DFT results

## Pd2Si(10-10) on a CaZnF4(101) substrate
r2SCAN+rVV10 results
shortest nearest-neighbor distance across the interface: 1.65 Å
interfacial dipole energy: -0.17 eV

## Pd2Si(10-10) on an AlAs(110) substrate
r2SCAN+rVV10 results
shortest nearest-neighbor distance across the interface: 2.41 Å
interfacial dipole energy: 0.05 eV

## NbP(001) on a Fe(110) substrate
r2SCAN+rVV10 results
remark: the work of separation and contact potential missed their lab checks
shortest nearest-neighbor distance across the interface: 2.23 Å
Φ(film) − Φ(substrate): -0.40 eV

## c-BN(100) on an AgYTe2(001) substrate
r2SCAN+rVV10 results
shortest nearest-neighbor distance across the interface: 2.27 Å

## Pbcn Mo2C(010) on Pnma YScO3(110)
r2SCAN+rVV10 results
shortest nearest-neighbor distance across the interface: 1.99 Å
interfacial dipole energy: 0.57 eV

## NiS(11-20) on a SiC(110) (F-43m) substrate
r2SCAN+rVV10 results
shortest nearest-neighbor distance across the interface: 1.87 Å
interfacial dipole energy: 0.37 eV

## P4/nmm ThOSe(001) on F-43m BP(100)
r2SCAN+rVV10 results
shortest nearest-neighbor distance across the interface: 3.33 Å

## Pd2Si(10-10) on a SrSiO3(10-1) substrate
r2SCAN+rVV10 results
shortest nearest-neighbor distance across the interface: 1.71 Å
interfacial dipole energy: 1.39 eV

## MoN(10-10) on a NiO(100) substrate
r2SCAN+rVV10 results
shortest nearest-neighbor distance across the interface: 1.89 Å

## BAs(100) on a PrOBr(001) substrate
r2SCAN+rVV10 results
shortest nearest-neighbor distance across the interface: 2.93 Å

## TaAs(001) on a Ge4As2Te7(0001) substrate
r2SCAN+rVV10 results
shortest nearest-neighbor distance across the interface: 3.49 Å
interfacial dipole energy: -0.01 eV

## ZrIr3(100) on a La2Sn2O7(100) substrate
r2SCAN+rVV10 results
shortest nearest-neighbor distance across the interface: 1.99 Å

## P-3m1 PtSe2(0001) on 4H SiC(0001)A
r2SCAN+rVV10 results
shortest nearest-neighbor distance across the interface: 1.90 Å
interfacial dipole energy: -1.07 eV

## cubic CdSe(110) on a ZnTe(110) substrate
r2SCAN+rVV10 results
shortest nearest-neighbor distance across the interface: 2.45 Å
interfacial dipole energy: 0.05 eV